{"formula": "cubic titanium orthosilicate", "sg": "F4̄3m", "case": "initial symmetry I4̄", "xc": "SevenNet-0 (machine-learned potential)", "E_f [eV atom⁻¹]": -3.0}
{"formula": "In2Ga3P5", "sg": "R3m", "xc": "MACE-MPA-0 (machine-learned potential)", "E_f [eV atom⁻¹]": -0.3}
{"formula": "rhombohedral ordered Mg₀.₄Zn₀.₆Se", "sg": "R3m", "xc": "MACE-MPA-0 (machine-learned potential)", "E_f [eV atom⁻¹]": -0.9}
{"formula": "TiHf2C2N", "sg": "I4mm", "xc": "PBE", "remark": "doubtful: it includes the strain energy of another functional's geometry", "E_f [eV atom⁻¹]": -1.3}
{"formula": "Hf2CB", "sg": "R-3m", "xc": "r2SCAN", "remark": "doubtful: it includes the strain energy of another functional's geometry", "E_f [eV atom⁻¹]": -0.8}
{"formula": "CaZnO2", "sg": "R3m", "case": "R3m order with 38% unlike pairs", "xc": "r2SCAN+D3(BJ)-ATM", "E_f [eV atom⁻¹]": -2.4}
{"formula": "trigonal Li₃Ag₃Cl₅Br", "sg": "P3m1", "xc": "PBEsol", "E_f [eV atom⁻¹]": -1.1}
{"formula": "trigonal GaGe₂SbTe₅", "sg": "P3m1", "xc": "PBEsol", "remark": "doubtful: it includes the strain energy of another functional's geometry", "E_f [eV atom⁻¹]": -0.1}
{"formula": "triclinic La₃Y₃TaNbO₁₄", "sg": "P1", "xc": "PBEsol", "E_f [eV atom⁻¹]": -3.5}
{"formula": "Rb2Cr2Ni2O7", "sg": "P-31m", "xc": "PBE+U", "E_f [eV atom⁻¹]": -1.7}
{"formula": "trigonal ordered In₀.₅Al₀.₅Sb", "sg": "P3m1", "xc": "MACE-MPA-0 (machine-learned potential)", "E_f [eV atom⁻¹]": -0.1}
{"formula": "tetragonal KCuCl₂", "sg": "P4/mmm", "xc": "PBE", "E_f [eV atom⁻¹]": -0.9}